Relaxed structures from a DFT study of the reaction Cu(hfac)(cod)* → Cu(cod)* + hfac* on Al-terminated θ-CuAl2(001) precovered with 1.6 hfac per nm²

They can include metastable forms and reference structures, such as a clean host or a free molecule. Learned potentials proposed many of the starting structures, and made any amorphous part.

A slab (Al80C15Cu30F18H3O6), relaxed in rev-vdW-DF2 with the first 60 atoms held:
152
Lattice="13.5152 0 0 0 13.5152 0 0 0 27.5" pbc="T T F"
Al 2.275 0.068 6
Al 5.474 0.428 6
Al 13.447 2.275 6
Al 3.131 2.635 6
Al 7.681 2.771 6
Al 10.88 3.131 6
Al 5.338 4.978 6
Al 8.537 5.338 6
Al 13.087 5.474 6
Al 2.771 5.834 6
Al 10.744 7.681 6
Al 0.428 8.041 6
Al 4.978 8.177 6
Al 8.177 8.537 6
Al 2.635 10.384 6
Al 5.834 10.744 6
Al 10.384 10.88 6
Al 0.068 11.24 6
Al 8.041 13.087 6
Al 11.24 13.447 6
Cu 0 0 7.218
Cu 9.461 1.352 7.218
Cu 5.406 2.703 7.218
Cu 1.352 4.055 7.218
Cu 10.812 5.406 7.218
Cu 6.758 6.758 7.218
Cu 2.703 8.109 7.218
Cu 12.164 9.461 7.218
Cu 8.109 10.812 7.218
Cu 4.055 12.164 7.218
Al 3.987 0.924 8.435
Al 7.186 1.284 8.435
Al 11.736 1.419 8.435
Al 1.419 1.779 8.435
Al 9.393 3.627 8.435
Al 12.591 3.987 8.435
Al 3.627 4.122 8.435
Al 6.826 4.482 8.435
Al 1.284 6.33 8.435
Al 4.482 6.69 8.435
Al 9.033 6.826 8.435
Al 12.232 7.186 8.435
Al 6.69 9.033 8.435
Al 9.889 9.393 8.435
Al 0.924 9.529 8.435
Al 4.122 9.889 8.435
Al 12.096 11.736 8.435
Al 1.779 12.096 8.435
Al 6.33 12.232 8.435
Al 9.529 12.591 8.435
Cu 0 0 9.653
Cu 9.461 1.352 9.653
Cu 5.406 2.703 9.653
Cu 1.352 4.055 9.653
Cu 10.812 5.406 9.653
Cu 6.758 6.758 9.653
Cu 2.703 8.109 9.653
Cu 12.164 9.461 9.653
Cu 8.109 10.812 9.653
Cu 4.055 12.164 9.653
Al 2.273 0.146 10.732
Al 8.203 8.527 10.735
Al 5.491 0.433 10.838
Al 13.331 2.357 10.835
Al 7.655 2.77 10.782
Al 13.1 5.501 10.769
Al 2.864 5.816 10.807
Al 10.712 7.679 10.784
Al 0.433 8.049 10.822
Al 5.052 8.236 10.762
Al 2.58 10.408 10.812
Al 5.862 10.757 10.838
Al 10.391 10.878 10.81
Al 0.049 11.265 10.81
Al 11.208 13.429 10.759
Al 3.152 2.689 10.876
Al 10.775 3.172 10.896
Al 5.408 4.937 10.925
Al 8.551 5.28 10.936
Al 7.98 13.094 10.854
Cu 13.391 0.11 12.118
Cu 9.372 1.35 12.075
Cu 1.357 4.089 12.114
Cu 10.856 5.405 12.075
Cu 12.163 9.475 12.127
Cu 8.129 10.867 12.112
Cu 3.995 12.128 12.075
Cu 5.366 2.686 12.197
Cu 6.822 6.704 12.172
Cu 2.759 8.16 12.183
Al 3.844 0.865 13.024
Al 11.566 1.57 13.044
Al 1.408 1.756 13.033
Al 1.228 6.453 13.023
Al 4.507 6.649 12.965
Al 9.866 9.21 13.028
Al 4.333 9.828 13.023
Al 9.709 12.577 12.989
Al 12.187 7.243 13.102
Al 0.949 9.707 13.075
Al 1.701 12.238 13.082
Al 6.189 12.307 13.127
Al 7.142 8.905 13.212
Al 12.158 11.741 13.157
Al 7.357 1.726 13.348
Al 9.07 6.634 13.335
Al 3.399 3.88 13.427
Al 12.838 4.577 13.368
Al 9.491 3.673 13.483
Al 6.722 4.424 13.458
O 4.235 5.365 14.279
O 5.855 9.71 14.278
O 6.924 0.117 14.391
O 10.989 2.839 14.407
O 9.357 5.264 14.743
C 5.958 11.102 14.795
O 2.922 3.18 15.02
C 11.989 3.701 15.058
C 5.413 4.882 15.061
F 3.635 10.626 15.15
F 13.369 1.75 15.293
F 5.948 7.205 15.429
C 7.469 12.874 15.412
C 7.148 11.565 15.57
C 10.291 5.489 15.722
C 4.779 11.192 15.742
F 9.395 0.724 15.752
C 3.91 3.026 15.911
C 5.081 3.697 15.909
C 11.436 4.802 15.877
C 12.824 2.825 15.976
C 5.739 5.998 16.046
F 4.461 12.455 16.059
F 9.073 7.476 16.204
C 8.341 0.123 16.378
H 7.613 10.981 16.37
F 0.328 3.514 16.518
F 2.816 1.018 16.558
H 5.823 3.451 16.669
H 12.075 5.118 16.704
F 6.857 5.702 16.743
C 9.939 6.565 16.733
F 4.747 6.227 16.942
F 4.938 10.504 16.896
F 7.631 1.119 16.965
C 3.568 2.05 17.02
F 12.108 2.275 16.985
F 11.037 7.247 17.143
F 8.838 12.844 17.342
F 4.669 1.53 17.612
F 9.354 6.058 17.843
F 2.837 2.658 17.991
